Computed values

| formula | symmetry | method | result |
|---|---|---|---|
| ScOF | Pmmn | r²SCAN+rVV10 | theoretical density 3.86 g/cm^3; E<sub>coh</sub> 6.72 eV per atom |
| BaSb<sub>2</sub>Sn | I4/mcm | r²SCAN+rVV10 | volume per atom 33.5 Å³ per atom |